Task: estimate the DFT (r2SCAN) result for La2Mg4PtRh (No. 38).
Answer: reflectance dip wavelength 660 nm and reflectance at the dip minimum 54 %